Computed values

At the r2SCAN with semicore states level, an O atom (bonded to 2 In and 2 Zn at 1.98 to 2.32 Å) in amorphous In-Ga-Zn oxide (In:Ga:Zn = 1:1:4) (defect-free, quenched sample 3) (remark: such values missed their lab check; a learned potential made the glass) shows a nuclear quadrupole coupling constant C_Q of ¹⁷O of 1.61 MHz.

At the HSE06 on r2SCAN geometries level, titanium on a gallium site at a coherent twin boundary (CTB) on (111) in cubic Ga1 Sb1 [F-43m] (rotation-type twin, total supercell charge +1) (remark: not checked against measurements) shows a dopant segregation energy at the site closest to the fault plane, taken from the side of the polar fault with the lower dopant energy, negative values meaning segregation is favored of -0.066 eV.

At the HSE06 (partly with r2SCAN force constants) + T-matrix and Boltzmann transport level, P on N's site in wurtzite GaN [P63mc] (neutral, averaged over directions) (remark: the same calculation in r2SCAN missed its lab check) shows a defect concentration for a 10% reduction in lattice thermal conductivity at 300 K of 1.8e+19 per cm³ and a defect concentration for a 50% reduction in lattice thermal conductivity at 300 K of 3.2e+20 per cm³.

According to optB88-vdW//rev-vdW-DF2, the Langmuir–Hinshelwood reaction between HfI2* and H* giving HfI* and HI* on Si-terminated HfSi(210) (axis convention b < c < a) (remark: this method puts whole depositions too far uphill) has an energy of reaction with all species adsorbed separately of 2.33 eV.